CH3CH2CH(ads) → CH3CH2C(ads) + H(ads) on Si-terminated Mo3Si(110) | r²SCAN+rVV10//rev-vdW-DF2 (remark: the same calculation in rev-vdW-DF2 missed its lab check) | energy barrier for the surface reaction from the adsorbed initial state: 0.48 eV